DFT results

Formula & Theory & Remark & Thermodynamic threshold (T = 0 K) [eV] \\
\hline
the gas-phase ion-pair formation e⁻ + Zr(SiH3)Cl3 → Zr(SiH3)Cl2⁺ (rearranged) + Cl⁻ + e⁻ & CCSD(T)//ωB97X-D3(BJ) & not checked against measurements & 8.68 \\
polar dissociation of an isolated GeH₂F₂ molecule to GeHF₂⁺ and H⁻ by electron impact & PBE0-D3(BJ)//ωB97X-D3(BJ) & not checked against measurements & 11.83 \\